- ordered Hf0.5Ti0.5Se2, two-dimensional structure, on the lattice of HfZrSe4: r²SCAN ionisation energy 5.78 eV
- SnSi5C6 [#156]: PET-MAD-S 1.6 (machine-learned potential) average volume per atom 11.3 Å³/atom
- Fe2Ni [#164], -2.4% biaxial strain in the (0001) plane: DFT-LDA net spin moment 1.97 μB per atom
- Bi4O3Se3 [#5], on the lattice of Bi4O3S3: PBE+D3(BJ) (remark: without LO-TO splitting) highest phonon wavenumber at q = 0 (without LO–TO splitting) 387 cm^-1
- Ag4Bi3Sb [P-6m2]: MACE-MPA-0 (machine-learned potential) bulk modulus B0 52 GPa
- BaSrHf2O6 [P4/mmm]: GGA-PBE (remark: doubtful: it includes the strain energy of another functional's geometry) formation energy per atom -3.43 eV/atom
- ThCr2Si2-type BaNi2As2, +2.4% uniaxial strain along [110]: MACE-MPA-0 (machine-learned potential) elastic strain energy 1.450 meV atom⁻¹, uniaxial stress σ (positive in tension) 0.973 GPa
- Sc4Te2Se [R-3m]: PET-MAD-S 1.6 (machine-learned potential) elastic stiffness constant C44 37.83 GPa